Computed values

Calculations on the deprotonation of [RuF3(H2O)3] to [RuF3(OH)(H2O)2]⁻ and H⁺ in aqueous solution with PBE0-D3(BJ)/SMD//B3LYP-D4 with 12 explicit outer waters (remark: the same calculation in ωB97M-V/SMD missed its lab check; the method's mean absolute error on like measurements is 2.2 log units) yield a pK_a at 25 °C of 5.1.
With transition-state theory on rev-vdW-DF2//r2SCAN+rVV10, we obtain for MoCl5 adsorbed on a full inhibitor layer of aniline (bound by aniline + OH* → C6H6N* + H2O; 2.7 per nm²), less one molecule per cell, on amorphous TiO2 with 4.1 OH per nm² (1.46 nm² cell, gas at 10 Pa) (remark: not checked against measurements; one patch of a glass that a learned potential made; with estimated vibrations) a lg θeq for molecular adsorption at 400 °C, with no reactions considered of -3.5.
With PBE0-D3(BJ)//ωB97X-D3(BJ), we obtain for the gas-phase dissociative ionization e⁻ + As(NMe2) → As⁺ + NMe2 + 2 e⁻ (remark: not checked against measurements; a ground state's spin is unsure; an atom's spin-orbit lowering may be too small) a thermochemical threshold at 0 K of 12.02 eV.
With HSE06 (partly with r2SCAN force constants) + T-matrix and Boltzmann transport, we obtain for Na replacing Ga in gallium arsenide GaAs (1×10²⁰ cm⁻³ of defects in the -2 charge state, neglecting phonon-carrier scattering) (remark: the same calculation in r2SCAN missed its lab check on dopants that give free carriers; the defect's scattering is probably a little low) a κ_lat at 300 K with the defect modeled as a pure force-constant perturbation of 20.2 W/m·K.